Calculated properties

r²SCAN gives a Zn atom (neighbours O at 1.94, 2.02, 2.02 and 2.03 Å; nearest metal In at 3.08 Å) in non-crystalline In–Ga–Zn oxide with [In]:[Ga]:[Zn] = 3:2:1 (non-defective cell, melt-quench realization 1) (remark: not checked against measurements; a learned potential made the glass) a Zn 1s binding energy shift in the initial-state approximation, relative to the Zn mean in the pristine film of 0.05 eV.
r²SCAN predicts that a Zn atom (bonded to 4 O; 3.60 Å from the defect) at an O vacancy (charge 0; the missing O was bonded to 1 In and 2 Ga; nearest metals Ga at 1.4 Å, Ga at 1.7 Å, In at 2.3 Å, Ga at 3.5 Å and Zn at 3.6 Å) in non-crystalline In–Ga–Zn oxide with [In]:[Ga]:[Zn] = 2:3:1 (remark: not checked against measurements; a learned potential made the glass; with the core hole its sign may differ) has a Zn 1s binding energy shift in the initial-state approximation, relative to the Zn mean in the pristine film of 0.56 eV and a Zn 1s binding energy shift in the initial-state approximation, relative to the same atom without the defect of 0.07 eV.
r²SCAN gives a Zn atom (bonded to 4 O; 3.01 Å from the defect) at interstitial H (charge +1; as a hydroxyl; nearest metals Zn at 2.5 Å, Zn at 2.6 Å, Zn at 2.6 Å, Zn at 2.7 Å and Zn at 2.7 Å) in amorphous In-Zn-O with In:Zn = 1:1 (remark: not checked against measurements; a learned potential made the glass; the structure isn't a minimum in HSE06; includes a lasting rearrangement of the glass; without the cell's charged background, about 0.2 eV higher per unit of positive charge; with the core hole its sign may differ) a Zn 1s binding energy shift in the initial-state approximation, relative to the Zn mean in the pristine film of -0.09 eV and a Zn 1s binding energy shift in the initial-state approximation, relative to the same atom without the defect of 0.30 eV.
r²SCAN predicts that a Zn atom (bonded to 5 O; 3.77 Å from the defect) at an O vacancy (charge 0; the missing O was bonded to 2 In and 1 Ga; nearest metals Ga at 1.5 Å, In at 1.8 Å, Zn at 3.2 Å, In at 3.3 Å and Zn at 3.4 Å) in non-crystalline In–Ga–Zn oxide with [In]:[Ga]:[Zn] = 5:1:6 (remark: not checked against measurements; a learned potential made the glass; includes a lasting rearrangement of the glass; with the core hole its sign may differ) has a Zn 1s binding energy shift in the initial-state approximation, relative to the Zn mean in the pristine film of -0.15 eV and a Zn 1s binding energy shift in the initial-state approximation, relative to the same atom without the defect of 0.02 eV.